compound & space group & system & method & remark & result \\
\hline
TiCo & Pm-3m & - & PBEsol & doubtful & density of states within about 0.2 eV of the Fermi level 1.122 states/eV per atom; Drude plasma energy (mean over directions) 5.445 eV; resistivity times mean free path, ρλ (mean over directions) 6.517 10⁻¹⁶ Ω m² \\
CuAlAsBr & R3m & - & PBE+D3 & - & density of states within about 0.2 eV of the Fermi level 0.451 states/eV per atom; mean Fermi velocity 5.568 10⁵ m/s \\
TiWO$_4$ & Cmmm & +2.4% biaxial strain in the (001) plane & r2SCAN & - & density of states within about 0.2 eV of the Fermi level 0.622 states/eV per atom \\
SrCaAl$_2$O$_6$ & P4/mmm & +0.75% uniaxial strain along [001] & PBEsol & - & density of states within about 0.2 eV of the Fermi level 0.636 states/eV per atom \\